r²SCAN gives BaNiO2 (space group Cmcm) a ρ of 6.04 g/cm3, a ΔE vs. competing phases of -80 meV atom⁻¹ and an energy of cohesion of 5.16 eV per atom.
r²SCAN gives monoclinic Ca₃GaZn₂ (space group C2/c) a ρ of 3.42 g/cm3, a ΔE vs. competing phases of 14 meV atom⁻¹, an energy of cohesion of 2.35 eV per atom and an electronic DOS g(EF) of 0.54 per eV per atom.
r²SCAN predicts that K2SrTa2O7 (space group I4/mmm) has a ρ of 6.16 g/cm3, a ΔE vs. competing phases of -44 meV atom⁻¹ and an energy of cohesion of 6.28 eV per atom.
r2SCAN+rVV10 predicts that triclinic O₃₃Pb₂₇RhTi₂ (space group P1) has a ρ of 9.17 g/cm3, a ΔE vs. competing phases of 65 meV atom⁻¹ and an energy of cohesion of 4.48 eV per atom.
r2SCAN+D4 predicts that BNb₂S MAX phase has a ρ of 6.74 g/cm3, a ΔE vs. competing phases of -22 meV atom⁻¹ and an electronic DOS g(EF) of 0.32 per eV per atom.
r²SCAN predicts that orthorhombic O₄TeZn (space group Cmmm) has a ρ of 6.27 g/cm3, a ΔE vs. competing phases of 26 meV atom⁻¹ and an energy of cohesion of 3.75 eV per atom.
r2SCAN+rVV10 predicts that tetragonal GaPb₂Sb (space group I-42d) has a ρ of 7.22 g/cm3, a ΔE vs. competing phases of 227 meV atom⁻¹, an energy of cohesion of 2.88 eV per atom and an electronic DOS g(EF) of 0.12 per eV per atom.
r²SCAN predicts that cubic Bi₂Ir₂O₇ (space group Fd-3m) has a ρ of 11.00 g/cm3, a ΔE vs. competing phases of -10 meV atom⁻¹, an energy of cohesion of 4.60 eV per atom and an electronic DOS g(EF) of 0.37 per eV per atom.
r2SCAN+rVV10 predicts that monoclinic Ag₁₆MoS₂₄Sn₇Te₈Zn₈ (space group Cm) has a ρ of 5.31 g/cm3, a ΔE vs. competing phases of 113 meV atom⁻¹ and an energy of cohesion of 3.32 eV per atom.
r²SCAN gives monoclinic CdMg₅O₆ (space group C2/m) a ρ of 4.59 g/cm3, a ΔE vs. competing phases of 57 meV atom⁻¹ and an energy of cohesion of 4.86 eV per atom.
r2SCAN+rVV10 predicts that cubic Ga₃HoRu (space group Pm-3m) has a ρ of 9.31 g/cm3, a ΔE vs. competing phases of -3 meV atom⁻¹ and an electronic DOS g(EF) of 0.32 per eV per atom.
r²SCAN predicts that hexagonal CuGeLa₃S₇ (space group P6₃) has a ρ of 4.68 g/cm3, a ΔE vs. competing phases of -56 meV atom⁻¹ and an energy of cohesion of 5.15 eV per atom.
r2SCAN+D4 gives triclinic LiC₅O₄NH₈ (space group P1) a ρ of 1.65 g/cm3 and a ΔE vs. competing phases of 87 meV atom⁻¹.
r²SCAN predicts that Ag2GeSeS2 (space group Cmc21) has a ρ of 5.07 g/cm3, a ΔE vs. competing phases of 7 meV atom⁻¹ and an energy of cohesion of 3.28 eV per atom.
r²SCAN gives hexagonal Ag₃Hf₅N (space group P6₃/mcm) (spin-restricted) a ρ of 12.67 g/cm3, an energy of cohesion of 5.40 eV per atom and an electronic DOS g(EF) of 0.804 per eV per atom.
r2SCAN+rVV10 gives tetragonal NiSb₂U (space group P4/nmm) a ρ of 10.23 g/cm3, a ΔE vs. competing phases of 29 meV atom⁻¹, an energy of cohesion of 4.65 eV per atom and an electronic DOS g(EF) of 0.68 per eV per atom.
r²SCAN predicts that Y3Rh5Ga2 (space group R-3m) has a ρ of 8.73 g/cm3, a ΔE vs. competing phases of 2 meV atom⁻¹, an energy of cohesion of 5.42 eV per atom and an electronic DOS g(EF) of 0.43 per eV per atom.
GGA-PBEsol gives orthorhombic Ge₃LaPt₅ (space group Cmcm) a ρ of 13.58 g/cm3 and an electronic DOS g(EF) of 0.37 per eV per atom.
r²SCAN gives BaPdSi3 (space group I4mm) a ρ of 5.46 g/cm3, a ΔE vs. competing phases of 28 meV atom⁻¹, an energy of cohesion of 4.53 eV per atom and an electronic DOS g(EF) of 0.35 per eV per atom.
r2SCAN+rVV10 gives β-I₂Zr a ρ of 5.90 g/cm3, a ΔE vs. competing phases of -49 meV atom⁻¹ and an energy of cohesion of 3.98 eV per atom.
In the lab, Ti (P63/mmc) shows a cohesive energy of 473 kJ/mol (heat of atomization). In the lab, Ti (α, hexagonal, P63/mmc) shows a density of 4.5 g/cm³. r²SCAN gives fcc Ti (spin-restricted) a ρ of 4.58 g/cm3, an energy of cohesion of 4.60 eV per atom and an electronic DOS g(EF) of 1.561 per eV per atom.
r2SCAN+rVV10 gives MgZn3S4 (space group P-43m) a ρ of 3.60 g/cm3, a ΔE vs. competing phases of 27 meV atom⁻¹ and an energy of cohesion of 3.52 eV per atom.
When CuInS2 (I-42d) is measured, the density is 4.71 g/cm³ (chalcopyrite). r²SCAN gives chalcopyrite CuInS2 (space group I-42d) a ρ of 4.75 g/cm3, a ΔE vs. competing phases of -43 meV atom⁻¹ and an energy of cohesion of 3.68 eV per atom.
r2SCAN+U+rVV10 gives Na3CuF6 (space group R-3) a ρ of 3.23 g/cm3 and a ΔE vs. competing phases of 10 meV atom⁻¹.